compound  space group  system  theory  remark  result
reaction TaH3Cp2(g) + Si2H6(g) → TaSi2(s) + 2 CpH(g) + 7/2 H2(g)  -  -  RPBE//rev-vdW-DF2  this method missed its lab check, putting depositions too far uphill  electronic energy change of the reaction, ΔE -0.79 eV; Gibbs reaction energy at 200 °C, all gases at 1 bar each -2.88 eV; Gibbs reaction energy at 300 °C, all gases at 1 bar each -3.31 eV; Gibbs reaction energy at 400 °C, all gases at 1 bar each -3.73 eV
cubic MgZn7Se8  F-43m  lithium at the zinc position, chemically ordered alloy, 4b site, 4 Se neighbors, mean bond length 2.47 Å  r2SCAN with HSE06 band edges  this method missed its lab check  max. stable charge state q 0.00 e; lowest value of q among the stable charge states -1 e